Computed values

SiO2, (001) film, about 9 Å thick, with Te for the outermost O; HSEsol; ionization potential 6.31 eV
Ga<sub>3</sub>Al<sub>2</sub>P<sub>3</sub>As<sub>2</sub>(11-20) surface (R3m, #160), thickness t = 5.8 Å; DFT-PBE; ionization potential 5.43 eV
Pb<sub>3</sub>Se<sub>2</sub>Te(010) surface (P2<sub>1</sub>/m, #11), thickness t = 4.4 Å; DFT (r2SCAN); ionization potential 4.94 eV
1T-SnS<sub>2</sub>, isolated sheet, number of layers: 4; HSE06@PBE; ionization potential 7.17 eV [experimental value: SnS2 (P-3m1): ionisation energy = 6.54 eV]